First-principles data

At the LAK level, an isolated sheet of 2H-CdI$_{2}$ (No. 164) (1 layer) shows a hole mass (harmonic mean over directions) of 0.765 m_e. According to GGA-PBE, Cs$_{4}$Sb$_{3}$As$_{3}$ (No. 8) has a hole mass (harmonic mean over directions) of 0.507 m_e. At the GGA-PBE level, Pb2ZrSnO6 (Fm-3m) (remark: doubtful) shows a hole mass (harmonic mean over directions) of 1.614 m_e. At the PBE+D3(BJ) level, an isolated sheet of Bi$_{2}$SeS$_{2}$ (No. 6) (1 layer) shows a hole mass (harmonic mean over directions) of 0.694 m_e. According to PBEsol+D3(BJ), an isolated sheet of InGaSe$_{2}$ (No. 164) (2 layers) has a hole mass (harmonic mean over directions) of 2.256 m_e. At the DFT-LDA level, Mo$_{2}$SSe$_{3}$ (No. 8) shows a hole mass (harmonic mean over directions) of 0.849 m_e. At the r²SCAN level, Rb2KF3 (C2/c) (remark: doubtful) shows a hole mass (harmonic mean over directions) of 4.692 m_e. According to revPBE+D3, ZnSiO$_{3}$ (No. 155) (remark: doubtful) has a hole mass (harmonic mean over directions) of 2.277 m_e. According to r²SCAN, Sn$_{3}$MgO$_{4}$ (No. 2) has a hole mass (harmonic mean over directions) of 1.046 m_e. At the r2SCAN+rVV10 level, Mg2Zn2Cd2SSe5 (P3m1) shows a hole mass (harmonic mean over directions) of 0.475 m_e and an energy of mixing from Mg2Zn4SSe5 and Mg2Cd4SSe5 in the P3m1 structure of 20.12 meV/atom. According to r2SCAN+rVV10, Sn$_{3}$SSe$_{5}$ (No. 157) has a hole mass (harmonic mean over directions) of 1.071 m_e. At the GGA-PBEsol level, TeSe$_{5}$ (No. 5) (remark: doubtful: the gap is so narrow that the bands may be inverted) shows a hole mass (harmonic mean over directions) of 0.170 m_e. At the GGA-PBEsol level, ZrGe2SiO8 (Pm) shows a hole mass (harmonic mean over directions) of 1.554 m_e. At the r²SCAN level, InGa$_{4}$AlN$_{6}$ (No. 143) shows a hole mass (harmonic mean over directions) of 0.464 m_e and an energy of mixing from Ga5AlN6 and In5AlN6 in the P31m structure of 7.385 meV/atom. According to GGA-PBE, In$_{3}$Al$_{3}$SbP$_{3}$As$_{2}$ (No. 8) has a hole mass (harmonic mean over directions) of 0.181 m_e and an energy of mixing from In3Al3P4As2 and In3Al3Sb4As2 in the Cm structure of 13.18 meV/atom. At the DFT-LDA level, Cd$_{2}$Zn$_{3}$S$_{4}$Se (No. 160) shows a hole mass (harmonic mean over directions) of 0.269 m_e. At the SCAN level, an isolated sheet of BiSb$_{3}$Se$_{4}$Te$_{2}$ (No. 6) (1 layer) shows a hole mass (harmonic mean over directions) of 0.703 m_e. According to PBE+D3(BJ), In$_{3}$Sb$_{3}$SeS$_{8}$ (No. 8) (remark: doubtful) has a hole mass (harmonic mean over directions) of 0.851 m_e. According to r²SCAN, Zn$_{6}$S$_{2}$Se$_{3}$Te (No. 6) has a hole mass (harmonic mean over directions) of 0.324 m_e. At the vdW-DF-cx level, a sheet of 2H-MoTe2 (P63/mmc) (2 layers) (remark: doubtful) shows a hole mass (harmonic mean over directions) of 4.342 m_e. At the PBE+D3(BJ) level, SnPtS2Se2 (Pm) (remark: doubtful: the gap is so narrow that the bands may be inverted) shows a hole mass (harmonic mean over directions) of 0.298 m_e. According to GGA-PBE, Li$_{2}$HfO$_{3}$ (No. 15) (remark: doubtful) has a hole mass (harmonic mean over directions) of 1.214 m_e. At the RPBE level, Cs$_{4}$RbCa$_{2}$As$_{3}$ (No. 139) shows a hole mass (harmonic mean over directions) of 0.758 m_e. According to GGA-PBE, CdZnAl4O8 (C2/m) (remark: doubtful) has a hole mass (harmonic mean over directions) of 1.808 m_e.